{"compound": "SiOI2", "space_group": "Cmc21", "method": "G0W0@r2SCAN (with r2SCAN's spin-orbit coupling added)", "calculated lowest direct G₀W₀ quasiparticle gap including SOC [eV]": 6.15, "calculated difference between the direct and fundamental band gaps (G0W0+SOC) [eV]": 0.30}
{"compound": "LiAgF4", "space_group": "C2/m", "method": "G0W0@r2SCAN (with r2SCAN's spin-orbit coupling added)", "calculated lowest direct G₀W₀ quasiparticle gap including SOC [eV]": 4.54, "calculated difference between the direct and fundamental band gaps (G0W0+SOC) [eV]": 0.24}